Simulation summary

Crystal, Space group, Case, Method, Direction-averaged surface stress (tensile positive) [N/m]
hexagonal Gd2Tl, "P63/mmc, no. 194", "(0001) facet, top layer a half layer of Gd, then GdTl", DFT-r2SCAN, 0.7
hexagonal Zr5AlSn3, "P63/mcm, no. 193", "(10-11) facet, top layer a half layer of Al, then Zr", DFT-r2SCAN, 1.8